Simulation summary

formula, space group, case, method, remark, result
rutile SnO2, P42/mnm, "vanadium (V, which isn't a vacancy) on Sn's site, net spin 1 μB at charge 0 and 2 μB at charge -1", DD-r2SCAN, such values missed their lab check, "vertical emission energy for radiative electron capture at charge state 0 0.06 eV; vertical optical ionization energy, electron to the conduction band, initial charge state -1 1.92 eV; vertical emission energy for recombination of a valence band hole with the defect in charge state -1 2.06 eV; vertical photoionization energy for hole emission from charge state 0 3.93 eV"
clean alpha-Al2O3 (0001), -, "band of the antisymmetric Al-O stretch of O bonded to three Al and Mo (mixed with the Al-F stretch of F bonded to Al and Mo; the lower in wavenumber of 2 such; one mode per cell) at the reacting site after the step MoF6 → MoF5* + F*, 1.4 nm² cell", r2SCAN+rVV10, the product may have lower forms, average length of the stretching bonds 1.857 Å; bond-projected interatomic force constant in Cartesian coordinates 7.6 eV/Å²
regular Si-O bond in the near-interface region of SiO2 on the (001) surface of Si0.5Ge0.5 strained to Si, -, "0.6 Å into the Si0.5Ge0.5 from interface 1, total charge 0, reaction: Si-O + H2O → Si-OH + H-O", DFT (r2SCAN), one path at one site in one model; not checked against measurements, "formation energy of the initial state from the neutral site and gas-phase H2O -0.06 eV; ETS − E(site⁰) − E(H2O, gas) 1.57 eV; final-state energy relative to the isolated neutral site and gas-phase H2O 1.02 eV"
a-InGaZnO (In:Ga:Zn = 3:1:1), -, "O atom (neighbours Ga at 1.84 Å (which has 4 O), In at 2.17 Å (6 O), In at 2.19 Å (6 O)), defect-free, quenched sample 8", HSE06 ΔSCF on r2SCAN geometries, not checked against measurements; a learned potential made the glass, O 1s core-level binding energy shift relative to the O average in the defect-free film 0.26 eV